Computed values

Task: estimate the DFT (r2SCAN) result for Pt3ZnPb2 in Cmcm.
Answer: formation energy per atom -0.34 eV/atom